## wurtzite Al0.67Sc0.33N with Si on 18.8% of the cation sites and compensating vacancies on 6.25% of the cation sites, stress-free, one quasi-random Al20Sc16Si9N48 cell, single domain
r²SCAN results
remark: not checked against measurements
elastic constant C11: 290 GPa
elastic constant C12: 141 GPa
elastic constant C13: 116 GPa
elastic constant C33: 197 GPa
elastic constant C44: 101 GPa

## gas-phase dissociation tBuCHO → CH3C(CH2)(CH3)CHO + H, parent molecule: 2,2-dimethylpropanal
r2SCAN-D4//ωB97X-D3(BJ) results
remark: not checked against measurements
bond dissociation energy at 0 K: 4.05 eV